## tetragonal ordered ZnS0.8Te0.2 (space group I-4, No. 82)
Stillinger-Weber (force field) results
polycrystalline shear modulus in the Voigt-Reuss-Hill approximation: 29.91 GPa
E_VRH: 79.50 GPa
elastic tensor component C11: 114.7 GPa
elastic tensor component C12: 58.98 GPa
elastic tensor component C13: 60.70 GPa
elastic tensor component C33: 108.2 GPa

## SrAg9Zn3 (space group P-1), neutral Ag vacancy (12-fold site), 26-atom cell
DFT (PBEsol) results
DOS near E_F (about ±0.4 eV): 0.345 states/eV per atom